Calculated properties

With HSE06 hybrid DFT, we obtain for the (100) AlO6SbV surface (space group P42nm, no. 102) (outermost layer 3 O, subsurface AlVSb, from the bulk band edges) an IP of 8.6 eV.

Calculations on a H–vacancy defect pair (H_i–Vac_Sn) in rutile O2Sn with HSE06 hybrid DFT (remark: v_Sn–H_i(+1) can rearrange into a lower defect; the host may rearrange around v_Sn–H_i(+1); the host may rearrange around v_Sn–H_i(0); v_Sn–H_i can rearrange into a lower defect) yield a (0/1+) defect level above the top of the valence band of 1.37 eV and a (0/1+) defect level below the bottom of the conduction band of 1.47 eV.

With r2SCAN with HSE06 band edges, we obtain for N on the P site (N_P) in P3Ru (space group P-1, no. 2) (most favourable growth environment for this defect, position 2i, (x, y, z) = (0.16, 0.78, 0.34)) an E_form (EF at midgap) of 2.08 eV.

With r2SCAN with HSE06 band edges, we obtain for a Ti vacancy defect (Vac_Ti) in O3SrTi (space group Imma, no. 74) (remark: further charges may be stable; By its imaginary polar vibration the perfect crystal would distort at 0 K, and these numbers are for the undistorted form) a no. of unpaired electrons for defect charge +2 of 0.00, a no. of unpaired electrons for defect charge +1 of 1 and a no. of unpaired electrons for defect charge -4 of 0.00.

With r2SCAN+rVV10 with HSE06 band edges, we obtain for Al on the Mg site (Al_Mg) in Hg2MgS3 (space group Cmc21, no. 36) (at the chemical potential limit most favorable to the defect) an E_form (EF at midgap) of -0.60 eV.

With r2SCAN+U, we obtain for the (011) surface of NiIn(BO3)2 (space group P-1) (ending in O over O and NiInB2O2) an occupied surface-state energy referenced to the valence band top of 0.15 eV and a tensile surface stress τ averaged over in-plane directions of 1.5 N/m.

With HSE06 hybrid DFT, we obtain for a Sr vacancy defect (Vac_Sr) in Mg2Sb2Sr (space group P-3m1, no. 164) a (1−/0) defect level above the top of the valence band of 0.04 eV, a (1−/0) defect level below the bottom of the conduction band of 1.47 eV, a (2−/1−) defect level above the top of the valence band of 0.14 eV and a (2−/1−) defect level below the bottom of the conduction band of 1.36 eV.

With r2SCAN+U+rVV10, we obtain for InCrF6 (space group C2/m) an exfoliation energy (E_exf) of 20.6 meV Å⁻², an E_exf per atom of 64 meV atom⁻¹, an ionisation energy I of the free-standing layer of 8.30 eV and a depth of the monolayer conduction band minimum below the vacuum level of 4.70 eV.

With r2SCAN meta-GGA, we obtain for Ti_i diffusion in CSi (space group F-43m, no. 216) (3C, q=+4) a migration energy (Em) for three-dimensional transport of 3.50 eV.

Calculations on the (100) antiperovskite Fe3NRh surface (outermost layer FeRh, subsurface Fe2N and, on the other side, outermost layer Fe2N, subsurface FeRh) with r2SCAN meta-GGA yield an average surface energy of the two slab faces of 1.85 J/m² and an average of the principal surface stresses (mean of both faces, tension positive) of 2.1 N/m.

Calculations on a H–O defect pair (H_i–O_N) in sinoite (N2OSi2) with HSE06 hybrid DFT (remark: O_N–H_i(+2) is lower with its parts further apart) yield a metastable (1+/2+) defect level above the top of the valence band of 3.37 eV and a metastable (1+/2+) defect level below the bottom of the conduction band of 3.23 eV.

Calculations on antisite S on the Zn sublattice (S_Zn) in HgS2Zn (space group P-4m2, no. 115) with r2SCAN with HSE06 band edges yield a (1+/2+) defect level above the top of the valence band of 0.16 eV, a (1+/2+) defect level below the bottom of the conduction band of 1.37 eV, a (0/1+) defect level above the top of the valence band of 0.64 eV, a (0/1+) defect level below the bottom of the conduction band of 0.90 eV, a (1−/0) defect level above the top of the valence band of 1.43 eV and a (1−/0) defect level below the bottom of the conduction band of 0.11 eV.

With r2SCAN with HSE06 band edges, we obtain for Li on the Mg site (Li_Mg) in cubic Mg3N2 (remark: further charges may be stable) a no. of unpaired electrons for defect charge 0 of 1 and a no. of unpaired electrons for defect charge -1 of 0.00.

Calculations on the (100) BHf3N3Zr surface (space group Pm-3m, no. 221) (outermost layer Hf2BN, subsurface HfZrN2) with r2SCAN meta-GGA yield an E_vac − EF of 3.5 eV.

With r2SCAN meta-GGA, we obtain for a neutral Al vacancy defect (Vac_Al) in Al5ScTi2 (space group I4/mmm, no. 139) (2b site (0, 0, 0.5), under Al-rich conditions) a formation energy before relaxation of 1.89 eV and a total magnetic moment change ΔM of 0.0 Bohr magnetons.

Calculations on Co on the B site (Co_B) in h-BN with r2SCAN+rVV10 with HSE06 band edges yield an emission bandwidth at 300 K for electron capture by a center of charge +1 of 0.52 eV.

With r2SCAN+rVV10 with HSE06 band edges, we obtain for a Br vacancy defect (Vac_Br) in cubic Br3CsGe (remark: By its imaginary polar vibration the perfect crystal would distort at 0 K, and these numbers are for the undistorted form) a (1−/1+) defect level above the top of the valence band of 0.55 eV and a (1−/1+) defect level below the bottom of the conduction band of 0.33 eV.

Calculations on a Rb vacancy defect (Vac_Rb) in HO8P2RbZn2 (space group P-1, no. 2) with r2SCAN with HSE06 band edges (remark: further charges may be stable) yield a ZPL energy for electron capture by the 0 charge state of 4.33 eV, a Franck-Condon shift dFC for capture of an electron by a center of charge 0 of 1.21 eV, a mean phonon energy of the q → q − 1 electron-capture transition with q = 0 of 78 meV, a Huang–Rhys factor S (lower bound, electron capture, q = 0) of 15.6, a classical barrier for nonradiative electron capture in the 0 charge state of 2.00 eV and a free-to-bound emission peak (radiative electron capture, initial q = 0) of 3.12 eV.

With HSE06 hybrid DFT, we obtain for a silicon–germanium divacancy (Vac_Si–Vac_Ge) in zincblende GeSi (alloy in an ordered configuration) (remark: v_Ge–v_Si can rearrange into a lower defect; v_Ge(-2) can rearrange into a lower defect) a pairing energy (energy released on pairing) for (Vac_Ge-Vac_Si)^{3-} from Vac_Ge^{2-} + Vac_Si^{1-} of 1.57 eV.

Calculations on the (001) INaO6Pb2 surface (space group P21/c, no. 14) (outermost layer Pb, subsurface O) with r2SCAN meta-GGA yield a calculated E_gap at the surface of 3.42 eV.

Calculations on C on O's site in BaTiO3 (space group Amm2) (site 4e at 0.5 0.24 0.27) with r2SCAN with HSE06 band edges (remark: By its imaginary polar vibration the perfect crystal would distort at 0 K, and these numbers are for the undistorted form) yield a (2−/1−) defect level above the top of the valence band of 2.58 eV and a (2−/1−) defect level below the bottom of the conduction band of 1.16 eV.

With HSE06 hybrid DFT, we obtain for the (110) Al(OH)2I·2H2O surface (space group C2/c, no. 15) (outermost layer H, subsurface I, from the bulk band edges) a conduction band minimum below the vacuum level of 2.1 eV.

With r2SCAN+rVV10 with HSE06 band edges, we obtain for Te on the I site (Te_I) in rhombohedral I3Sb (space group R-3, no. 148) (remark: further charges may be stable) a no. of unpaired electrons for defect charge +3 of 0.00, a no. of unpaired electrons for defect charge 0 of 1 and a no. of unpaired electrons for defect charge -1 of 0.00.

Calculations on NaAt·2H2O (space group P-1, no. 2) with r2SCAN+rVV10 yield an exfoliation energy E_exf with the layer frozen at its bulk geometry of 25.8 meV Å⁻², an interlayer d-spacing of the bulk of 6.43 angstrom and a minimum interatomic separation between neighbouring layers of 2.70 angstrom.